Computed values

Task: estimate the harmonic transition-state theory on r2SCAN+rVV10//rev-vdW-DF2 result for CH3C(a) → CH2C(a) + H(a) on the Rh(111) facet (remark: the same calculation in rev-vdW-DF2 missed its lab check on barriers; the slab's lower magnetic state isn't used).
Answer: log10 of the forward rate constant in s⁻¹ (200 °C) 5.0, log10 of the forward rate constant in s⁻¹ (300 °C) 6.4, log10 of the forward rate constant in s⁻¹ (400 °C) 7.3 and log10 of the backward rate constant in s⁻¹ (300 °C, per site at unit coverages) 7.1

Q: What does HISS give for interstitial H in amorphous In-Ga-Zn oxide (In:Ga:Zn = 1:1:2) (162-atom sample no. 6) (remark: a learned potential made the glass; the activation energy is too high, to judge by measurements)?
A: The long-range migration barrier from the deepest site (charge +1) is 1.36 eV.

Q: What does ωB97M-V/SMD//B3LYP-D4 give for the first intermediate in the aqueous cleavage of the Si-N bond of SiF3-N(SiH3)2 (a cluster model of silicon nitride) by HF with H3PO4 (3 further explicit waters, etchant at 1 mol/L, its parts already together, associative path; at this point: adduct)?
A: The Si-N Wiberg bond order (bond to the leaving group) is 0.75, the intrinsic atomic orbital charge on the central Si is 1.99 e and the intrinsic atomic orbital charge on the leaving N is -1.33 e.

Q: What does DD-r2SCAN give for an O_i center in bixbyite indium sesquioxide (most stable configuration of each charge state) (remark: not checked against measurements)?
A: The lowest principal value of the elastic dipole (positive if it expands the crystal) (charge +2, Fermi level at the valence band top) is 7.1 eV, the middle principal value of the elastic dipole (positive if it expands the crystal) (charge +2, Fermi level at the valence band top) is 12.7 eV and the highest principal value of the elastic dipole (positive if it expands the crystal) (charge +2, Fermi level at the valence band top) is 17.8 eV.

Q: What does r2SCAN meta-GGA give for Si3N4 [P63/m] (β-Si3N4-type structure, in shear on (10-10) along [-12-10], other stresses relaxed)?
A: The shear modulus (at small strain) is 121 GPa.

Task: estimate the r2SCAN ΔSCF on r2SCAN+rVV10 geometries result for a Cl atom (bonded to Nb) of intact adsorbed NbCl5 on Ru(0001) (clean surface) (adsorbed at an areal density of 0.99/nm²) (remark: not checked against measurements; a charge-transfer final state, so the main line may lie higher).
Answer: core-level Cl 2p3/2 binding-energy shift (relative to Cl bonded to Nb in gaseous NbCl5, 2.27 Å from its heavy neighbour, after adding the adsorbate-free surface's work function) -3.63 eV and final-state (screening) part of the Cl 2p3/2 shift (relative to Cl bonded to Nb in gaseous NbCl5, 2.27 Å from its heavy neighbour, after adding the adsorbate-free surface's work function) -1.98 eV

Task: estimate the RPBE//rev-vdW-DF2 result for the ALD surface step Hf(HN(CH3)2)(NH2)* → Hf(NH2)* + HN(CH3)2* on the Hf/N-terminated HfN(100) slab (remark: the program warned about an electronic state; no saddle, as the path falls straight to the products).
Answer: energy of the proposed path's top above the adsorbed reactant 1.13 eV

Q: What does harmonic transition-state theory on optB88-vdW//rev-vdW-DF2 give for the reaction MoHCp2* → MoH(Cp)* + (Cp)* on Si-terminated Mo3Si(110) (remark: the same calculation in rev-vdW-DF2 missed its lab check on barriers)?
A: The log10 of the forward rate constant in s⁻¹ (200 °C) is 10.9, the log10 of the forward rate constant in s⁻¹ (300 °C) is 11.2, the log10 of the forward rate constant in s⁻¹ (400 °C) is 11.3 and the log10 of the backward rate constant in s⁻¹ (300 °C, per site at unit coverages) is -0.1.

Task: estimate the ωB97X-D3(BJ) result for the transition state of the gas-phase abstraction AlCl3 + SiH3 → AlCl2 + SiH3Cl (doublet path).
Answer: Al-Cl distance (breaking bond) 2.37 Å, Al-Cl Mayer bond order (breaking bond) 0.53, Si-Cl distance (forming bond) 2.19 Å and Si-Cl Mayer bond order (forming bond) 0.81

Task: estimate the DFT (PBEsol) result for adsorbed atomic H on the (111) surface of Pt [Fm-3m] (unreconstructed, with the B step (close-packed, with a triangular microfacet), on the vicinal (332) surface with terraces 12.8 Å wide, one H per 8.3 Å of step, with H at the step, bonded to 2 Pt of the step's edge) (remark: not checked against measurements).
Answer: energy relative to its best terrace site -0.04 eV

Task: estimate the LAK on r2SCAN geometries result for a Ga atom (bonded to 4 O; 2.10 Å from the defect) at an O vacancy (charge +2; the missing O was bonded to 2 In, 1 Ga and 1 Zn; nearest metals Ga at 2.1 Å, In at 2.3 Å, Zn at 2.5 Å, In at 2.7 Å and Ga at 3.6 Å) in amorphous In-Ga-Zn oxide (In:Ga:Zn = 1:3:2) (remark: such values missed their lab check; a learned potential made the glass; includes a lasting rearrangement of the glass).
Answer: quadrupole coupling C_Q of ⁷¹Ga 20.8 MHz

Q: What does r2SCAN with HSE06 band edges give for a Mo_Be center in wurtzite beryllia (remark: less sure for a partly filled d or f shell; an unsure finite-size correction; the carriers may be the host's own; a charge may not be stable; the host's gap may be too narrow)?
A: The transition level above valence band (+4/+3) is 0.67 eV and the transition level below conduction band (+4/+3) is 8.89 eV.

Q: What does BEEF-vdW on rev-vdW-DF2 geometries give for an ordered monolayer of the phosphonic acid C6H7O3P (R-PO(OH)2 → RPO3H* + H*, R = phenyl, H* on a surface anion) on bare monoclinic HfO2(-111) (remark: this kind of calculation missed its lab check; at one density or more, a proton has passed between the heads, so the equation gives their average form; at one density or more, protons moved, so the layer isn't quite the equation's product)?
A: The packing density with the lowest energy per molecule (out of 2.29 and 4.58) is 2.29 molecules/nm².

Q: What does transition-state theory on optB88-vdW//r2SCAN+rVV10 give for the reaction HCOOH → O2CH* + H* (by O-H scission, opening one of the surface's Si-O bonds) on amorphous SiO2 with 4.1×10¹⁴ OH/cm² (1.45 nm² slab cell, gas phase at 10 Pa) (remark: r2SCAN+rVV10 missed its lab check on sticking probabilities; a lower path may exist; one patch of a glass that a learned potential made; the product can fall back, so it assumes a further step that takes 1 s; the slab has a lower form; with estimated vibrations)?
A: The log10 of the net rate per site in s⁻¹, ignoring competing reactions (150 °C) is -4.4, the log10 of the net rate per site in s⁻¹, ignoring competing reactions (250 °C) is -4.3, the log10 of the net rate per site in s⁻¹, ignoring competing reactions (350 °C) is -5.9 and the log10 of the net rate per site in s⁻¹, ignoring competing reactions (450 °C) is -7.1.

Q: What does PBEsol (partly with r2SCAN force constants) + T-matrix and Boltzmann transport give for a K_C center in diamond (carbon) (1 × 10^20 defects per cm^3, each with charge +1 and 2 unpaired electrons, no phonon scattering by free carriers) (remark: the same calculation in r2SCAN missed its lab check on dopants that give free carriers; leaves out scattering by the defect's spin or reorientation; from a small supercell, whose images affect the defect strongly; rough, as it relaxed to another structure than r2SCAN's; that move may be an artifact of one k-point; rough, as its distortion may be an artifact of one k-point)?
A: The mean phonon-defect scattering rate from the mass change alone (4 THz) is 0.26 ns⁻¹, the mean phonon-defect scattering rate from the mass change alone (6 THz) is 1.7 ns⁻¹, the mean phonon-defect scattering rate from the mass change alone (8 THz) is 8.1 ns⁻¹, the mean phonon-defect scattering rate from the mass change alone (12 THz) is 150 ns⁻¹, the mean phonon-defect scattering rate from the mass change alone (16 THz) is 110 ns⁻¹ and the mean phonon-defect scattering rate from the mass change alone (24 THz) is 70 ns⁻¹.

Task: estimate the CCSD(T)//PBE0-D3(BJ) result for the gas-phase reaction SiH3(NMe2) → SiH2(NMe2) + H.
Answer: bond dissociation enthalpy at 298 K 373.1 kJ/mol

Task: estimate the rev-vdW-DF2 result for the surface reaction C2H2(ads) → CHC(ads) + H(ads) on Al/Ni-terminated NiAl(110) initially covered with 3.2 I adatoms per nm² (0.94 nm² surface supercell) (remark: not checked against measurements).
Answer: reaction energy (each species adsorbed separately) 0.56 eV

Q: What does PBEsol ΔSCF on r2SCAN+rVV10 geometries give for a surface Al atom (bonded to 3 O, and to N of the adsorbate; 0.3 Å above the adsorbate-free surface's top heavy atom; one of 3 alike) beside intact adsorbed Hf(NEtMe)4 on bare α-Al2O3(0001) (coverage 0.73 per nm²) (remark: its lab check passed, but had no case like this; its calibration, in a metal, may not carry over)?
A: The core-level Al 2p3/2 binding energy (from the vacuum level of the adsorbate-free surface, calibrated to one measured line) is 77.88 eV.

Q: What does PBEsol on r2SCAN geometries give for the recoil ejection of SiCl from the surface of Si(111):H (1 H per top Si) after H → Cl exchange at 7.8 sites/nm² (COM kick to SiCl along the outward normal, 3 Si-Si bonds to slab, group's Si at depth 2.06 Å from topmost atom, A_cell = 1.15 nm², T = 0 K) (remark: the same calculation in r2SCAN missed its lab check on differences between elements' cohesive energies)?
A: The frozen-atom removal energy (to take neutral SiCl far away with every atom frozen) is 5.94 eV.

Task: estimate the ωB97M-V without VV10//ωB97X-D3(BJ) result for gaseous Sn(OMe)2 (name: dimethoxotin).
Answer: dipole moment 1.83 D

Q: What does r2SCAN+rVV10 give for the MoSi2(110)/wz-GaN(0001)/MoSi2(110) stack in short circuit (8 cation planes thick, tetragonal MoSi2 strained to fit the film, single domain) (remark: not checked against measurements)?
A: The lower principal strain of the electrode to fit the film (positive if tensile) is 5.5 % and the higher principal strain of the electrode to fit the film (positive if tensile) is 5.8 %.

Q: What does HSE06 hybrid DFT give for N on O's site in amorphous In-Ga-Zn oxide (In:Ga:Zn = 3:1:2) (at an O site originally bonded to Zn at 1.93 Å, In at 2.17 Å, Zn at 2.22 Å, In at 2.26 Å, Fermi level at the conduction band minimum, against ½N2 and ½O2) (remark: a learned potential made the glass; not checked against measurements, and a related check on crystals missed; a single hole may be bound too weakly; one site in one model)?
A: The formation energy (charge 0) is 4.79 eV.

Q: What does LAK ΔSCF on r2SCAN geometries give for the nearest metal to an H on metal at interstitial H (charge -1) in a-InGaZnO4 obtained at a quenching rate of 3 K ps⁻¹ (remark: not checked against measurements; a learned potential made the glass; without the cell's charged background, about 0.2 eV higher per unit of positive charge; most sites include a lasting rearrangement of the glass; most sites probably have a lower form)?
A: The core-level In 3d binding-energy shift (relative to its element's mean in the defect-free film, mean over 7 sites where that is In) is -0.10 eV, the core-level In 3d binding-energy shift (relative to its element's mean in the defect-free film, lowest of 7 sites where that is In) is -0.38 eV, the core-level In 3d binding-energy shift (relative to its element's mean in the defect-free film, highest of 7 sites where that is In) is 0.54 eV, the core-level Zn 2p binding-energy shift (relative to its element's mean in the defect-free film, mean over 15 sites where that is Zn) is -0.07 eV, the core-level Zn 2p binding-energy shift (relative to its element's mean in the defect-free film, lowest of 15 sites where that is Zn) is -0.54 eV and the core-level Zn 2p binding-energy shift (relative to its element's mean in the defect-free film, highest of 15 sites where that is Zn) is 0.21 eV.

Q: What does HISS give for V_Si near the interface of a pseudomorphic Si0.5Ge0.5 epilayer on Si(001) (0.7 Å into the Si from interface 1, at a site bonded to 1 Ge + 3 Si, Fermi level at the VBM of Si0.5Ge0.5, against Si) (remark: one site in one model; the defect moves or rebonds away from this site; not checked against measurements)?
A: The formation energy (charge -1) is 4.35 eV and the formation energy (charge -2) is 5.13 eV.

Task: estimate the r2SCAN with HSE06 band edges result for a Mg_Zr center in zirconium orthosilicate [I41/amd, tetragonal] (dopant-favourable growth limit, (Δμ_Mg, Δμ_Zr) = (-5.19, -9.29) eV with respect to the elements) (remark: not checked against measurements).
Answer: formation energy with Fermi level at valence band top (charge 0) 5.00 eV, formation energy with Fermi level at valence band top (charge -2) 7.13 eV and formation energy with Fermi level in mid gap 0.68 eV

Q: What does r2SCAN+rVV10 with PBEsol's Born charges and ε∞ give for the 8-formula-unit anatase TiO2 supercell with 1 Sn substituted for Ti ((001) film at +2% biaxial strain, space group P2, the ideal anatase cell's axes a ≤ b, single domain at 0 K and fixed strain) (remark: this method missed its lab check; functionals disagree on whether it's polar)?
A: The permittivity between fields of ±1 MV/cm (normal to the film) is 26.5, the polarization induced by 1 MV/cm (normal to the film) is 2.26 μC/cm² and the energy density stored at 1 MV/cm (normal to the film) is 1.12 J/cm³.

Q: What does r2SCAN meta-GGA give for diamond-cubic Si (Fd-3m) with 3.12% of its atoms replaced by Bi (1.5×10²¹ cm⁻³) (regularly spaced neutral dopants, constrained to the pristine r2SCAN cell, no SO coupling) (remark: the same calculation in HSE06 missed its lab check)?
A: The calculated change in the band gap (undoped host with as many electrons in jellium) is -0.016 eV, the optical effective mass (undoped host with as many electrons in jellium) is 0.368 m_e and the unscreened plasma energy (undoped host with as many electrons in jellium) is 2.41 eV.

Task: estimate the r2SCAN+rVV10 result for tetrakis(dimethylamido)titanium adsorbed on bare W(110) (1.13 nm² cell).
Answer: change in the cell's dipole moment on adsorption (positive if its positive end points outward) 1.11 e Å, change in work function on adsorption -1.79 eV, zero-point correction to the adsorption energy 0.06 eV and harmonic entropy of adsorption (250 °C, 1 bar) -307 J/(mol K)

Q: What does LAK on r2SCAN geometries give for an O atom (bonded to 2 In and 1 Ga; 2.80 Å from the defect) at interstitial H (charge -1; as a hydroxyl; nearest metals Ga at 2.3 Å, In at 2.7 Å, Ga at 2.9 Å, In at 2.9 Å and Ga at 2.9 Å) in amorphous In-Ga-Zn-O (In:Ga:Zn = 2:2:1) (remark: such values missed their lab check; a learned potential made the glass; metals trap two of the electrons, and in HSE06 such forms are almost never as stable as charge +1)?
A: The quadrupole coupling C_Q of ¹⁷O is 4.85 MHz.

Task: estimate the ωB97M-V//PBE0-D3(BJ) result for the gas-phase reaction B(iPr)3 → B(iPr)2 + iPr (remark: not checked against measurements).
Answer: bond dissociation enthalpy at 298 K 407.8 kJ/mol, Gibbs energy of reaction at 298 K and 1 bar 343 kJ/mol, Gibbs energy of reaction at 500 K and 1 bar 298 kJ/mol and Gibbs energy of reaction at 700 K and 1 bar 253 kJ/mol

Task: estimate the HSE06 hybrid DFT result for Ge-substituted tetragonal ZrO2 (P42/nmc) with a dopant cation fraction of 12.5% and dopant clustering on neighboring sites (σ = 0, Zr28Ge4O64 supercell) (remark: not checked against measurements).
Answer: mean optical permittivity 4.63

Task: estimate the ωB97M-V//ωB97X-D3(BJ) result for the gas-phase oxidative addition of SiH2Cl2 to Co(CH2CHCH2)(CO)2 to form CoH(CH2CHCH2)(SiHCl2)(CO)2 (remark: this method missed its lab check on transition metals' reaction enthalpies; a species has a lower, rearranged form; the bond is only partly broken in the product).
Answer: reaction enthalpy at 298 K -54.9 kJ/mol, Gibbs energy of reaction at 100 °C and 1 bar 12.9 kJ/mol, Gibbs energy of reaction at 200 °C and 1 bar 31.6 kJ/mol, Gibbs energy of reaction at 300 °C and 1 bar 50.1 kJ/mol and Gibbs energy of reaction at 400 °C and 1 bar 68.6 kJ/mol